Computed values

Compound  Symmetry  Case  Theory  Remark  Work function [eV]
RuCu2  I4/mmm  (001) surface, 17.5 Å film  PBE  -  4.71
Y2C2IBr  Cm, No. 8  two-dimensional (2D) nanosheet, thickness 1 layer  LDA  doubtful  4.83
rutile CrO2  P4_2/mnm, No. 136  (001) facet, 7.2 Å slab  PBEsol  -  5.93
Nb2CN  Pmmn, No. 59  (010) facet, 6.6 Å slab  r2SCAN+rVV10  -  3.29